Computed values

formula & symmetry & system & theory & remark & d$_{min}$(Ti–O) at peak stress (neighbor pairs of the unstrained lattice) [Å] & max. Ti-O interatomic distance at max. stress (zero-strain neighbor list) [Å] \\
\hline
O$_{2}$Ti & P4$_{2}$/mnm & rutile-type structure, in shear on (010) along [001], other stresses relaxed & DFT-r2SCAN & past the first instability in r2SCAN & 1.84 & 2.14 \\